Computed values

GaAs (F-43m) with Se on 6.25% of the As sites (1.4×10²¹ cm⁻³), periodic array of neutral dopants, at the undoped r2SCAN lattice
functional: DFT (r2SCAN)
remark: the same calculation in HSE06 missed its lab check
spin-orbit-induced relative change in m*_opt of the undoped host at equivalent rigid-band electron doping: 0.0 %

Si₃Ge (space group P-4m2) with substitutional P occupying 6.25% of the Ge sublattice (7.5×10²⁰ atoms/cm³), ordered alloy, periodically repeated neutral dopants, lattice constants fixed at the undoped r2SCAN values
functional: DFT (r2SCAN)
remark: the same calculation in HSE06 missed its lab check
spin-orbit-induced relative change in m*_opt of the undoped host at equivalent rigid-band electron doping: 0.0 %